r²SCAN+rVV10 run on NaTlIn2Cl4 (P2/m) finished: reciprocal of the direction-averaged inverse hole effective mass = 0.363 m_0
DFT (PBEsol) run on CsRbCaI4 (I4mm) finished: reciprocal of the direction-averaged inverse hole effective mass = 1.550 m_0